DFT results

La4MgTi3O12 in P-1 by r2SCAN → formation energy -3.54 eV per atom
Cu₃SiS₄ in Pmn2₁ by HSE06 → formation energy -0.50 eV per atom